At the r2SCAN linear response level, L12 Pt3Mn (space group Pm-3m) (transition: Curie) shows a mean-field Curie temperature by linear response of 461 K, a Curie-Weiss temperature by linear response of 461 K and a magnon bandwidth by linear response of 136 meV.